DFT results

r2SCAN+U run on orthorhombic Ba3FeO5 (space group Pnma) finished: formation energy from the elements = -2.50 eV atom⁻¹
HSE06 run on BiInS2 (space group R-3m) finished: theoretical smallest direct band-gap energy Eg,dir = 0.24 eV, theoretical band gap in the presence of spin-orbit coupling = 0.14 eV, D_calc = 6.08 g/cm3, E_compound − E_competing phases = 168 meV atom⁻¹